## zircon-type CaCrO₄(110) on orthorhombic LaYO₃(110)
r2SCAN+rVV10 with HSE06 band edges results
valence band offset of CaCrO₄ with respect to LaYO₃: -1.66 eV
conduction band offset of CaCrO₄ with respect to LaYO₃: -4.45 eV

## cubic BAs(110) on cubic MgAl₂O₄(110)
r2SCAN+rVV10 with HSE06 band edges results
valence band offset of BAs with respect to MgAl₂O₄: 4.29 eV
conduction band offset of BAs with respect to MgAl₂O₄: -1.23 eV

## cubic InP(110) on PbFCl-type LaSF(001)
r2SCAN+rVV10 with HSE06 band edges results
valence band offset of InP with respect to LaSF: 1.69 eV
conduction band offset of InP with respect to LaSF: 0.720 eV

## tetragonal Sr₄As₂O(001) on trigonal La₂O₃(0001)
r2SCAN+rVV10 with HSE06 band edges results
valence band offset of Sr₄As₂O with respect to La₂O₃: 3.02 eV
conduction band offset of Sr₄As₂O with respect to La₂O₃: -0.506 eV

## orthorhombic KCuO₂(010) on tetragonal CuInSe₂(110)
r2SCAN+rVV10 with HSE06 band edges results
valence band offset of KCuO₂ with respect to CuInSe₂: 0.00339 eV
conduction band offset of KCuO₂ with respect to CuInSe₂: 2.20 eV

## monoclinic Zn₃Mo₂O₉(001) on monoclinic LuTaO₄(010)
r2SCAN+rVV10 with HSE06 band edges results
valence band offset of Zn₃Mo₂O₉ with respect to LuTaO₄: 0.794 eV
conduction band offset of Zn₃Mo₂O₉ with respect to LuTaO₄: -0.509 eV

## rhombohedral InSe(0001) on cubic AlAs(111)A
r2SCAN+rVV10 with HSE06 band edges results
valence band offset of InSe with respect to AlAs: -1.11 eV
conduction band offset of InSe with respect to AlAs: -1.96 eV

## monoclinic As₂S₃(010) on tetragonal AgGaSe₂(110)
r2SCAN+rVV10 with HSE06 band edges results
valence band offset of As₂S₃ with respect to AgGaSe₂: -0.670 eV
conduction band offset of As₂S₃ with respect to AgGaSe₂: 0.646 eV